Calculated properties

## TeSe (space group P4/mmm), (110) surface, 17.2 Å film
WC results
remark: doubtful: it includes the strain energy of another functional's geometry
surface energy per unit area: 0.2 J m⁻²

## B1 LiCl(001) surface, film thickness 15.4 Å
LAK results
remark: doubtful: it includes the strain energy of another functional's geometry
surface energy per unit area: 0.2 J m⁻²

## AgBiAsI (space group R3m), (11-20) surface, 6.2 Å film
PBE results
surface energy per unit area: 0.2 J m⁻²

## W3Mo2 intermetallic (space group C2/m, monoclinic), (100) surface, film thickness 6.5 Å
r2SCAN results
remark: doubtful: it includes the strain energy of another functional's geometry
surface energy per unit area: 3.8 J m⁻²

## InGaNAs(11-20) surface (space group R3m, rhombohedral), film thickness 7.6 Å
r2SCAN results
surface energy per unit area: 0.7 J m⁻²

## Zintl phase NaTl(001) surface, film thickness 9.3 Å
AM05 results
remark: doubtful: it includes the strain energy of another functional's geometry
surface energy per unit area: 0.4 J m⁻²

## Bh CoPt (space group P-6m2), (11-20) surface, 9.4 Å film
PET-OMat-S (machine-learned potential) results
surface energy per unit area: 2.2 J m⁻²

## rutile GeO2(101) surface, film thickness 9.7 Å
rigid-ion Morse (force field) results
surface energy per unit area: 2.1 J m⁻²

## TiTaC2 (titanium tantalum carbide) (space group R-3m, rhombohedral), (11-20) surface, film thickness 4.6 Å
PBEsol results
surface energy per unit area: 4.0 J m⁻²

## TiGeSi(001) surface (space group C2/c, monoclinic), film thickness 8.7 Å
PBE results
surface energy per unit area: 1.7 J m⁻²

## zinc-blende CdTe(110) surface, film thickness 7.0 Å
PET-OMAD-S (machine-learned potential) results
surface energy per unit area: 0.3 J m⁻²

## In2O3 (space group Pbcn), (100) surface, 15.9 Å film
PET-OMat-S (machine-learned potential) results
surface energy per unit area: 1.0 J m⁻²

## Fe (space group Fm-3m), (001) surface, 3.4 Å film
PBEsol results
remark: doubtful
surface energy per unit area: 3.7 J m⁻²
experimental value: Fe (Im-3m): mean surface energy 2.1 J/m² (generally measured just below the melting point)

## MnZn intermetallic (space group Pm-3m, cubic), (110) surface, film thickness 10.4 Å
SevenNet-0 (machine-learned potential) results
surface energy per unit area: 1.1 J m⁻²

## RuNiSi4 (ruthenium nickel silicide) (space group C2/m, monoclinic), (100) surface, film thickness 12.5 Å
r2SCAN results
remark: doubtful: it includes the strain energy of another functional's geometry
surface energy per unit area: 1.3 J m⁻²

## wurtzite BP(11-20) surface, film thickness 4.7 Å
PBE+D3(BJ) results
remark: doubtful: it includes the strain energy of another functional's geometry
surface energy per unit area: 2.2 J m⁻²

## Cu (space group Fm-3m), (311) surface, 10.7 Å film
LDA (VWN) results
remark: doubtful: it includes the strain energy of another functional's geometry
surface energy per unit area: 2.1 J m⁻²
experimental value: Cu (fcc, Fm-3m): mean surface energy 1.75 J/m²

## face-centered cubic Co(111) surface, film thickness 12.2 Å
PW91 results
remark: doubtful: it includes the strain energy of another functional's geometry
surface energy per unit area: 2.1 J m⁻²
experimental value: Co (Fm-3m): mean surface energy 1.95 J/m² (solid at melting point)

## thenardite (Na2SO4) (space group Fddd, orthorhombic), (001) surface, film thickness 6.2 Å
MACE-MPA-0 (machine-learned potential) results
surface energy per unit area: 0.3 J m⁻²

## chalcopyrite CuAlS2 (space group I-42d), (110) surface, 7.5 Å film
MACE-MPA-0 (machine-learned potential) results
surface energy per unit area: 0.5 J m⁻²

## rock-salt ZrN (space group Fm-3m), (001) surface, 9.1 Å film
r2SCAN+SOC results
surface energy per unit area: 1.6 J m⁻²

## Mg2Pb intermetallic (space group P-3m1, trigonal), (10-10) surface, film thickness 14.7 Å
r2SCAN results
surface energy per unit area: 0.5 J m⁻²

## clinopyroxene MgGeO3(001) surface, film thickness 7.6 Å
vdW-DF2 results
remark: doubtful: it includes the strain energy of another functional's geometry
surface energy per unit area: 1.4 J m⁻²

## CsScF4 (cesium scandium fluoride) (space group I-4m2, tetragonal), (100) surface, film thickness 4.1 Å
PBEsol results
surface energy per unit area: 0.1 J m⁻²

## CuAl6 intermetallic (space group C2/m, monoclinic), (100) surface, film thickness 5.6 Å
PBE results
remark: doubtful: it includes the strain energy of another functional's geometry
surface energy per unit area: 0.9 J m⁻²

## LuHf2Zr (space group P-6m2), (11-20) surface, 6.4 Å film
PBE results
remark: doubtful: it includes the strain energy of another functional's geometry
surface energy per unit area: 1.6 J m⁻²

## Li3Ga2 intermetallic (space group R-3m, rhombohedral), (0001) surface, film thickness 9.2 Å
LDA results
remark: doubtful: it includes the strain energy of another functional's geometry
surface energy per unit area: 2.1 J m⁻²

## InGa2ScN4 (indium gallium scandium nitride) (space group P3m1, trigonal), (11-20) surface, film thickness 6.7 Å
PBEsol results
surface energy per unit area: 1.4 J m⁻²

## SrSnS2 (space group P21/c), (010) surface, 17.5 Å film
rSCAN results
remark: doubtful: it includes the strain energy of another functional's geometry
surface energy per unit area: 0.3 J m⁻²

## YAg2 intermetallic (space group I4/mmm, tetragonal), (100) surface, film thickness 5.4 Å
PW91 results
remark: doubtful: it includes the strain energy of another functional's geometry
surface energy per unit area: 1.3 J m⁻²

## TiSiC2 (space group P3m1), (11-20) surface, 8.1 Å film
PBE results
remark: doubtful: it includes the strain energy of another functional's geometry
surface energy per unit area: 1.9 J m⁻²

## NbTa2O6 (niobium tantalum oxide) (space group P-3m1, trigonal), (10-10) surface, film thickness 9.4 Å
PBE results
surface energy per unit area: 0.5 J m⁻²